First-principles data

Task: estimate the HSE06 result for tetragonal AlAsO₄ in I4̄.
Answer: computed band gap 6.6 eV

Task: estimate the HSE06 result for tetragonal Al₂TeSe₄ in I4/m.
Answer: computed band gap 2.2 eV

Q: What does HSE06 give for tetragonal RbInTe₂ in I4/mcm?
A: The computed band gap is 1.9 eV.

Q: What does HSE06 give for cubic ordered Mg₀.₇₅Zn₀.₂₅Se in P4̄3m?
A: The computed band gap is 3.2 eV.

Task: estimate the HSE06 result for B16Se15S in Cm.
Answer: computed band gap 2.7 eV

Task: estimate the DD-r2SCANH with spin-orbit coupling result for tetragonal AgCuZnSiTe₄ in I4̄.
Answer: computed band gap 0.8 eV

Q: What does HSE06 give for orthorhombic RbSn₃As₃ in Pnma?
A: The computed band gap is 1.4 eV.

Q: What does HSE06 give for monoclinic Ba₂SrUO₆ in P2₁/c?
A: The computed band gap is 4.2 eV.

Task: estimate the r2SCAN result for NaHf4N5 in Immm.
Answer: computed band gap 0.0 eV

Task: estimate the HSEsol result for tetragonal Bi₇Al₁₆AsSe₃₂ in I4.
Answer: computed band gap 2.8 eV

Task: estimate the PBE0 result for triclinic Zn₄Sn₃MoP₁₆O₄₈ in P1.
Answer: computed band gap 4.4 eV

Task: estimate the DD-r2SCANH with spin-orbit coupling result for cubic ZrRuTe in F4̄3m.
Answer: computed band gap 1.7 eV